DFT results

LaTh [No. 221], fixed ThDy cell / GGA-PBEsol / average nearest-neighbor distance 3.376 Å / La-site bond length averaged over the 8 nearest neighbours 3.376 Å